According to r2SCAN, intrinsic part, bands filled at 300 K, InTl2 (No. 194) (remark: two meshes differ by 12) has a spin Hall conductivity in r2SCAN with the spin along its own flow of 8 ħ/e S/cm.